DFT results

According to LAK, monoclinic InB<sub>5</sub>N<sub>6</sub> (Cm) has a calculated smallest direct gap of 3.558 eV.